First-principles data

[DFT-r2SCAN] Ti5Si3 (space group P63/mcm), B trapped at a vacancy of Si, B next to 9 Ti, including the vacancy's formation, B taken from B2H6 with release of H2, removed Si referred to the pure element (remark: not checked against measurements): solution energy (without zero-point energy) = 1.36 eV, solution energy (with zero-point energy) = 0.99 eV
[DFT-r2SCAN] CuAu-I ordered InGaAs2, defect pair of a gallium vacancy defect and sulfur replacing arsenic (VGa–SAs), chemically ordered alloy, most stable configuration at every charge state (remark: not checked against measurements): lowest principal value of the elastic dipole (positive if it expands the crystal) (charge -1, Fermi level at the valence band top) = -10.1 eV, middle principal value of the elastic dipole (positive if it expands the crystal) (charge -1, Fermi level at the valence band top) = -6.2 eV, highest principal value of the elastic dipole (positive if it expands the crystal) (charge -1, Fermi level at the valence band top) = -2.5 eV
[r2SCAN+rVV10] F/NH-terminated β-Si3N4(0001) (6.0 F/nm², 6.0 NH/nm²), etch step (*N)2(*NH)SiF + HCl(g) → (*N)(*NH)SiClF + *NH (HCl breaking the Si-N back bond (to *N)), 1.50 nm² surface cell (remark: the saddle covers only a later part of the step): zero-point correction to the activation barrier (from the adsorbed state) = 0.10 eV, zero-point correction to the transition-state energy (relative to the separated reactants) = 0.14 eV
[DFT-r2SCAN] amorphous In-Ga-Zn oxide (In:Ga:Zn = 5:1:3), O atom (bonded to 2 In and 2 Zn; 3.39 Å from the defect) at an O vacancy holding two H (charge 0; as two H on metals; the missing O was bonded to 2 In, 1 Ga and 1 Zn; nearest metals Zn at 2.1 Å, Ga at 2.1 Å, In at 2.2 Å, In at 2.3 Å and In at 3.4 Å) (remark: such values missed their lab check; a learned potential made the glass): quadrupole coupling C_Q of ¹⁷O = -2.01 MHz, field-gradient asymmetry η = 0.26
[r2SCAN ΔSCF on r2SCAN+rVV10 geometries] 0.5 ML O(3-fold hollow)/W(110)-(2×1), surface W atom (bonded to O, H and 10 W; 1.2 Å below the adsorbate-free surface's top heavy atom) beside the adsorbed product of the step MeOH → OMe* + H* (MeOH dissociates at a bond to H), areal coverage of 0.88 per square nanometer (remark: its lab check passed, but had no case like this; the product may have lower forms): core-level W 4f7/2 binding energy (from the Fermi level, calibrated to one measured line) = 31.59 eV, core-level W 4f7/2 binding-energy shift (relative to the substrate's own line) = 0.20 eV, initial-state part of the W 4f7/2 shift (relative to the substrate's own line) = 0.33 eV, final-state (screening) part of the W 4f7/2 shift (relative to the substrate's own line) = -0.13 eV
[optB88-vdW//rev-vdW-DF2] reaction Mo(PhEt)2* → Mo(PhEt)* + PhEt* on Mo(110) precovered with 4.6 NH per nm², 1.75 nm² cell, PhEt: ethylbenzene (remark: the same calculation in rev-vdW-DF2 missed its lab check on clean surfaces' barriers; the path may rise further; only an estimate, as no saddle converged): activation barrier from the adsorbed reactant = 1.18 eV
[DFT-PBEsol] Ag substituting for Al at the Σ5 (310)[001] symmetric tilt grain boundary in L12 Al3Sc, one solute atom per 1.06 nm² (remark: not checked against measurements): Rice-Wang change in the work of separation per solute atom (negative if embrittling) (solute at its most stable site on either fracture surface) = 0.41 eV
[HSE06 ΔSCF on r2SCAN+rVV10 geometries] bare Cu2O(111), Cl atom (in Cl2HSi; bonded to Si) of reacted SiHCl3 (split into Cl2HSi (on Cu and O) and Cl (on Cu)), coverage 0.81 per nm² (remark: not checked against measurements; another termination may be more stable; the surface is metastable, as it has a lower form; includes a rearrangement of the slab; other products may be lower; less sure, as electrons probably drifted into a level that the hole pulls down): core-level Cl 2p3/2 binding-energy shift (relative to Cl bonded to Si in gaseous SiHCl3) = -0.92 eV
[HSE06 on r2SCAN geometries] amorphous InGaZnO4 of low density (4.75 g/cm³), nearest metal to an H on metal at an O vacancy holding one H (charge +1) (remark: such values missed their lab check; a learned potential made the glass; some sites include a lasting rearrangement of the glass): size of the quadrupole coupling C_Q of ⁷¹Ga (mean over 13 sites where that is Ga) = 17.2 MHz, size of the quadrupole coupling C_Q of ⁷¹Ga (lowest of 13 sites where that is Ga) = 8.3 MHz, size of the quadrupole coupling C_Q of ⁷¹Ga (highest of 13 sites where that is Ga) = 23.0 MHz, scatter (1σ) of the size of the quadrupole coupling C_Q of ⁷¹Ga (over 13 sites where that is Ga) = 4.2 MHz
[DFT-HSE06] baddeleyite (ZrO2), defect pair of a hydrogen interstitial and chlorine replacing oxygen (H_i–Cl_O), charge +1, spin 1/2, on the O site with 3 Zr at a mean 2.09 Å, about C1 symmetry, nucleus: Zr with 6 O at 2.11 to 2.27 Å and 1 Cl at 2.44 Å, with the most spin (remark: hardly checked against measurements for such a metal; this charge is never the stable one; the orbital term is left out, and may be large; the isotropic part lacks core polarization): axial ⁹¹Zr hyperfine coupling b (A∥ = a + 2b) = 12.9 MHz
[transition-state theory on HSE06-D3(BJ)//r2SCAN+rVV10] (101)-oriented alpha-cristobalite SiO2 with a silanol number of 4.9 OH/nm2 (all single silanols), reaction B-O-H* + ZnEt2 → B-O-ZnEt* + C2H6 (next cycle's ligand exchange; following O-H* + BCl3 → O-BCl2* + HCl and then O-BCl2* + H2O → O-BCl(OH)* + HCl and then O-BCl(OH)* + H2O → O-B(OH)2* + HCl; the grafted B is bonded to one O of the surface), 1.63 nm² supercell (remark: r2SCAN+rVV10 missed its lab check on barriers): log10 of the rate constant of crossing the barrier in s⁻¹ (from the adsorbed state, 300 °C) = 6.8, log10 of the rate constant of crossing the barrier in s⁻¹ (from the adsorbed state, 400 °C) = 7.6
[HSE06-D3//r2SCAN+rVV10] CO on F-passivated α-Al2O3(1-102) with 8.2 terminal and 8.2 bridging F per nm², not dissociated, surface concentration 0.82E14 cm-2 (remark: not checked against measurements; the surface is metastable, as it has a lower form): adsorption energy (negative if bound) = -0.18 eV
[DFT-r2SCAN] non-crystalline In-Ga oxide of metal composition In:Ga = 1:2, Ga atom (bonded to 4 O at 1.81 to 1.86 Å), quenched, defect-free, sample ID 8 (remark: such values missed their lab check; a learned potential made the glass): quadrupole coupling C_Q of ⁷¹Ga = 13.9 MHz, field-gradient asymmetry η = 0.37
[r2SCAN+rVV10//rev-vdW-DF2] bond-breaking step that turns adsorbed CH3C(CH2)NCCH3 into adsorbed CH3CNC(CH2)CH2 plus hydrogen adatom on Co/Si-terminated CoSi2(110) (remark: not checked against measurements; the surface itself rearranges): reaction energy (each species adsorbed separately) = -0.12 eV
[collision theory for hard spheres 5 Å across] gas-phase formation of Ir(NH2NH)Cl2 and HCl from IrCl3 and N2H4 by protonolysis (remark: not checked against measurements; no saddle was found, and the real rate may be far lower; needs a change of spin, so may be far slower; another path, which needs no crossing of spins, may set the rate): log10 of an upper bound on the rate constant in cm³ molecule⁻¹ s⁻¹ (100 °C, singlet path, high-pressure limit) = -9.4, log10 of an upper bound on the rate constant in cm³ molecule⁻¹ s⁻¹ (200 °C, singlet path, high-pressure limit) = -9.3, log10 of an upper bound on the rate constant in cm³ molecule⁻¹ s⁻¹ (300 °C, singlet path, high-pressure limit) = -9.3, log10 of an upper bound on the rate constant in cm³ molecule⁻¹ s⁻¹ (400 °C, singlet path, high-pressure limit) = -9.3
[HSE06 ΔSCF on r2SCAN+rVV10 geometries] amorphous HfO2 surface with OH at an areal density of 6.7 nm⁻², Cl atom (bonded to Si; accepting an H bond from O) of intact adsorbed SiMeCl3, areal coverage of 0.84 per square nanometer (remark: not checked against measurements; one small patch, and a learned potential made the glass; at best metastable, as a reacted form is lower; a bond of the surface opens): core-level Cl 2p3/2 binding-energy shift (relative to Cl bonded to Si in gaseous SiMeCl3) = -1.92 eV
[DFT-HSE06] hexagonal La2O3 (space group P-3m1), Cu on La's site, charge -1, spin 1/2, about Cs symmetry, nucleus: O with 1 Cu at 1.93 Å and 3 La at 2.37 to 2.49 Å, 1.93 Å from the atom with the most spin, mean of 2 alike: isotropic ¹⁷O hyperfine coupling a = -31.7 MHz, axial ¹⁷O hyperfine coupling b (A∥ = a + 2b) = -11.6 MHz, quadrupole coupling eQVzz/h of ¹⁷O = -3.19 MHz, field-gradient asymmetry η = 0.39, net spin on the atom (in its Voronoi cell) = 0.065 electrons, net s spin on the atom (in its PAW sphere) = 0.004 electrons
[ωB97M-V/SMD//B3LYP-D4] nucleophilic cleavage by F⁻ of the Si–N bond in the Si(NH2)3-NH2 cluster model of Si3N4 in aqueous media, 1 extra explicit H2O, 1 M etchant, associative mechanism (remark: this method missed its lab check; with so few waters the separated reactants lie too high, so the etchant seems too reactive): electronic energy of the product complex relative to the separated reactants = -67.6 kJ/mol
[HSE06 on r2SCAN geometries] GaAs (space group F-43m), Al on Ga's site at the As core of the 90° Shockley partial, Burgers vector 1/6⟨112⟩, line along ⟨110⟩, glide plane (111), core structure: glide set, with the double-period reconstruction, one defect per 16.0 Å of line (remark: the same calculation in r2SCAN missed its lab check in Si): binding energy to the dislocation (positive if they attract, Fermi level 0.25 eV above the valence band) = 0.01 eV, binding energy to the dislocation (positive if they attract, Fermi level 1.11 eV above the valence band) = 0.52 eV
[LAK on r2SCAN geometries] amorphous In-Zn oxide (In:Zn = 2:1), O atom (bonded to 4 In; 2.91 Å from the defect) at an O vacancy holding two H (charge 0; as two H on metals; the missing O was bonded to 4 In; nearest metals In at 1.7 Å, In at 2.4 Å, In at 2.4 Å, In at 2.8 Å and Zn at 3.7 Å) (remark: such values missed their lab check; a learned potential made the glass; includes a lasting rearrangement of the glass): quadrupole coupling C_Q of ¹⁷O = 2.75 MHz
[G0W0@ωB97X-D3(BJ)//ωB97X-D3(BJ)] gaseous Rh(Me-amd)(C2H4)2, name: (N,N'-dimethylacetamidinato)bis(ethylene)rhodium (remark: not checked against measurements): binding energy of occupied level 19 (counted from the highest, with levels of like energy grouped) = 16.1 eV, binding energy of occupied level 20 (counted from the highest, with levels of like energy grouped) = 16.1 eV, binding energy of occupied level 21 (counted from the highest, with levels of like energy grouped) = 16.2 eV, binding energy of occupied level 22 (counted from the highest, with levels of like energy grouped) = 17.2 eV, binding energy of occupied level 23 (counted from the highest, with levels of like energy grouped) = 18.8 eV, binding energy of occupied level 24 (counted from the highest, with levels of like energy grouped) = 19.2 eV
[harmonic transition-state theory on optB88-vdW//rev-vdW-DF2] the reaction OH* → H* + O* on Ru/Si-terminated CsCl-type RuSi(110) precovered with 13.4 O per nm², 0.97 nm² cell (remark: the same calculation in rev-vdW-DF2 missed its lab check on clean surfaces' barriers; the surface itself rearranges; the layer rearranges into a lower form than its reference; the layer has a lower arrangement that the search missed; the barrier may be too high, as the path starts above the reactants' lowest state; counts from the reactant's rearranged layer; the top may be too high, as its layer is in a higher form than the reactant's; may include a further rebuilding of the surface): log10 of the forward rate constant in s⁻¹ (200 °C) = -7.8, log10 of the forward rate constant in s⁻¹ (300 °C) = -4.3, log10 of the forward rate constant in s⁻¹ (400 °C) = -1.8
[harmonic transition-state theory on rev-vdW-DF2] conversion of adsorbed Hf(NH)F to adsorbed Hf(HF)N on the Hf/N-terminated HfN(100) surface (remark: this method missed its lab check on barriers; probably too high; no saddle, and the path may rise further; a reactant or product has no intact minimum): log10 of the forward rate constant in s⁻¹ (200 °C) = -17.8, log10 of the forward rate constant in s⁻¹ (300 °C) = -12.2, log10 of the forward rate constant in s⁻¹ (400 °C) = -8.2
[RPBE//r2SCAN+rVV10] Ge(111)-H surface with 9.6 nm⁻² of additional adsorbed H on top of one H per top Ge atom, removal of one surface atom as GeH4(g), 1.25 nm² surface cell (remark: not checked against measurements; a rebuilt layer, which a real surface needn't reach; an upper bound): removal energy (at the easiest site found, with any ligands taken from the surface) = 0.63 eV
[CCSD(T)//ωB97X-D3(BJ)] gaseous SnCl3(OEt), name: trichloro(ethoxo)tin (remark: not checked against measurements; the ion is at best metastable): adiabatic ionization energy = 9.96 eV
[HSE06 + one-dimensional multiphonon theory] cubic BAs, Cu on B's site, net spin 2 μB at charge 0 and 1 μB at charge -1 (remark: the spin is unsure; the carrier changes its orbital on the way; from an extrapolated curve; other routes probably dominate; such values missed their lab check badly, and real capture can be far faster): direct multiphonon capture cross-section at 300 K (hole capture at charge -1) = 2.6e-16 cm², direct multiphonon capture cross-section at 150 K (hole capture at charge -1) = 2.9e-17 cm², direct multiphonon capture cross-section at 450 K (hole capture at charge -1) = 1.1e-15 cm², direct multiphonon capture coefficient at 300 K (hole capture at charge -1) = 4.3e-09 cm³/s, activation energy of the capture cross-section near 300 K (hole capture at charge -1) = 0.09 eV
[RPBE on r2SCAN geometries] trigonal N1 V2 (space group P-31m, No. 162), rhodium diffusing by the vacancy mechanism, on the V sublattice, in a pair with one V vacancy (remark: not checked against measurements): solute-vacancy binding energy (positive if they attract) = 0.43 eV
[r2SCAN with half a core hole] a-In–Ga–Zn–O with cation ratio In:Ga:Zn = 1:3:6, O atom (neighbours Ga at 1.94 Å (which has 4 O), Zn at 1.96 Å (4 O), Zn at 1.97 Å (4 O), Zn at 2.01 Å (3 O); 2.57 Å from the defect) at an O vacancy (charge +2; the missing O was bonded to 4 Zn; nearest metals Zn at 2.4 Å, Zn at 2.8 Å, Zn at 3.0 Å, Zn at 3.1 Å and Ga at 3.6 Å) (remark: such values missed their lab check; a learned potential made the glass; includes a lasting rearrangement of the glass): shift of the onset of the O K-edge absorption (relative to the same atom without the defect) = 0.00 eV, shift of the centroid of the O K-edge absorption (relative to the same atom without the defect) = -0.26 eV
[DFT-HSE06] wurtzite ZnO in which Li replaces 4.17% of the cations and 2.08% of the O sites are left vacant for charge compensation, fully relaxed, single Zn46Li2O47 SQS, single domain (remark: not checked against measurements): piezoelectric constant e33 = 1.13 C/m², piezoelectric constant e31 = -0.55 C/m², piezoelectric constant e15 = -0.41 C/m², piezoelectric constant e31,f of a clamped film = -1.10 C/m²
[DFT (LDA)] NaNbO3 perovskite, equilibrium R3c lattice, pseudocubic axes a, b, c from shortest to longest (remark: the same calculation in r2SCAN+rVV10 missed its lab check; functionals give different space groups; the cell is polar, so this may be a frozen ferroelectric's response): soft-mode share of the ionic permittivity along b = 0.30, soft-mode share of the ionic permittivity along c = 0.30
[r2SCAN+rVV10] yttrium and niobium co-doped ZrO2, antipolar orthorhombic phase (Pbca), at 6.25% and 6.25% of cation sites, respectively, coherent with the (001) plane of the polar phase at +2% biaxial strain, in its own most stable orientation, one SQS supercell (Zr28Y2Nb2O64): mean Bader charge of Y = 2.25 e, mean Bader charge of Zr = 2.69 e, mean Bader charge of Nb = 2.87 e, mean Bader charge of O = -1.34 e
[r2SCAN+rVV10] trigonal Hf1 S2 (space group P-3m1, No. 164), 1T polytype, pulled in tension in the [0001] direction, other stresses relaxed: transverse strain (perpendicular to the load and to [2-1-10], at 1% tensile strain) = 0.0 %, transverse strain (perpendicular to the load and to [2-1-10], at 2.5% tensile strain) = -0.1 %, transverse strain (perpendicular to the load and to [2-1-10], at 5% tensile strain) = -0.1 %, transverse strain (perpendicular to the load and to [2-1-10], at 7.5% tensile strain) = -0.1 %, transverse strain (perpendicular to the load and to [2-1-10], at 8.8% tensile strain) = -0.2 %, transverse strain (perpendicular to the load and to [2-1-10], at 10% tensile strain) = -0.2 %